Calculated properties

- monoclinic (P21/c) Hf0.5Zr0.5O2 with Ga on 9.38% of the cation sites and V on 9.38% of the cation sites, stress-free, one quasi-random Hf13Zr13Ga3V3O64 cell: r²SCAN+rVV10 mass density 7.431 g/cm^3, effective infrared-active mode frequency 327 cm⁻¹
- B-substituted wurtzite AlN (8.33% cation-site substitution), (0001) film at 0% biaxial strain, one quasi-random Al44B4N48 cell: r²SCAN+rVV10 mass density 3.306 g/cm^3, effective polar phonon frequency normal to the c axis 674 cm⁻¹, effective polar phonon frequency for E ∥ c 619 cm⁻¹
- Al-doped tetragonal (P42/nmc) ZrO$_2$ with Al on 6.25% of cation sites and compensating vacancies on 1.56% of O sites, clamped to the polar phase's (111) plane at +3% biaxial strain, in its own lowest orientation, one quasi-random Zr30Al2O63 cell: r²SCAN+rVV10 (remark: the tetragonal cell is distorted, and is tetragonal only on average) mass density 5.751 g/cm^3, effective infrared-active mode frequency 224 cm⁻¹
- polar orthorhombic (Pca21) ZrO2 with Ba on 3.12% of the cation sites and compensating vacancies on 1.56% of the O sites, (001) film at +3% biaxial strain, one quasi-random Zr31BaO63 cell: r²SCAN+rVV10 mass density 5.770 g/cm^3, effective infrared-active mode frequency 265 cm⁻¹
- zinc- and silicon-codoped wurtzite Al$_{0.75}$Sc$_{0.25}$N, with 2.08% and 2.08% of cation sites occupied, respectively, stress-free, one quasi-random Al34Sc12SiZnN48 cell: r²SCAN+rVV10 mass density 3.426 g/cm^3, effective polar phonon frequency normal to the c axis 623 cm⁻¹, effective polar phonon frequency for E ∥ c 520 cm⁻¹
- TaC (Fm-3m), randomly placed O atoms on C sites, 5.8 per 100 lattice sites, or 12% of the C sites: PBEsol ρ 14.6 g/cm^3, volume change relative to the perfect crystal with the same number of lattice sites (uncertainty at least 0.5 percentage points) 0.6 %
- wurtzite AlN with In on 8.33% of the cation sites, with the dopants confined to every second basal plane, stress-free, Al44In4N48 cell: r²SCAN+rVV10 mass density 3.734 g/cm^3, effective polar phonon frequency normal to the c axis 654 cm⁻¹, effective polar phonon frequency for E ∥ c 604 cm⁻¹
- Sr-doped tetragonal (P42/nmc) HfO$_2$ with Sr on 3.12% of cation sites and compensating vacancies on 1.56% of O sites, clamped to the polar phase's (111) plane at +2% biaxial strain, in its own lowest orientation, one quasi-random Hf31SrO63 cell: r²SCAN+rVV10 (remark: the tetragonal cell is distorted, and is tetragonal only on average) mass density 10.185 g/cm^3, effective infrared-active mode frequency 248 cm⁻¹
- Y-doped tetragonal (P42/nmc) Hf$_{0.5}$Zr$_{0.5}$O$_2$ with Y on 6.25% of cation sites and compensating vacancies on 1.56% of O sites, clamped to the polar phase's (001) plane at +1% biaxial strain, in its own lowest orientation, one quasi-random Hf15Zr15Y2O63 cell: r²SCAN+rVV10 (remark: the tetragonal cell is distorted, and is tetragonal only on average) mass density 7.888 g/cm^3, effective infrared-active mode frequency 209 cm⁻¹
- monoclinic (P21/c) ZrO2 with Ti on 6.25% of the cation sites, clamped to the polar phase's (001) plane at -1% biaxial strain, in its own lowest orientation, one quasi-random Zr30Ti2O64 cell: r²SCAN+rVV10 mass density 5.874 g/cm^3, effective infrared-active mode frequency 351 cm⁻¹
- oxygen-deficient ferroelectric o-phase ZrO$_2$ (Pca2_1), uncompensated, O-site vacancy fraction 1.56%, (001) film at +2% biaxial strain, Zr32O63 cell: r²SCAN+rVV10 mass density 5.858 g/cm^3, effective infrared-active mode frequency 289 cm⁻¹
- NiAl (Pm$\bar{3}$m), random substitution of aluminum by nickel, 11.8 per 100 lattice sites, or 24% of the Al sites: PBEsol (remark: a cell changed shape, which a film might not allow) ρ 6.82 g/cm^3, volume change relative to the perfect crystal with the same number of lattice sites (uncertainty at least 0.5 percentage points) -2.8 %
- solid In(C7H11N2)(Me)2 (C7H11N2 has SMILES CN(C)Cc1ccc[n-]1), molecular crystal, space group P21/c, 4 formula units per primitive cell, hypothetical packing copied from the Al analogue: rev-vdW-DF2 (remark: the real compound may be bridged, and far less volatile) ρ 1.621 g/cm^3, length of the unique-axis lattice vector 8.955 Å
- indium- and gadolinium-codoped wurtzite AlN, with 12.5% and 12.5% of cation sites occupied, respectively, stress-free, one quasi-random Al36In6Gd6N48 cell: r²SCAN+rVV10 mass density 4.808 g/cm^3, effective polar phonon frequency normal to the c axis 580 cm⁻¹, effective polar phonon frequency for E ∥ c 514 cm⁻¹
- tetragonal (P42/nmc) Hf0.5Zr0.5O2 with Gd on 6.25% of the cation sites and compensating vacancies on 1.56% of the O sites, clamped to the polar phase's (001) plane at -1% biaxial strain, in its own lowest orientation, one quasi-random Hf15Zr15Gd2O63 cell: r²SCAN+rVV10 (remark: the tetragonal cell is distorted, and is tetragonal only on average) mass density 8.227 g/cm^3, effective infrared-active mode frequency 231 cm⁻¹
- solid Sn(C6H11S)4 (C6H11S has SMILES [S-]C1CCCCC1), molecular crystal, space group P42/n, 2 formula units per primitive cell: rev-vdW-DF2 ρ 1.405 g/cm^3, lattice constant a 11.714 Å, lattice constant c 9.981 Å, frequency of the lowest optical mode at the Γ point 31 cm⁻¹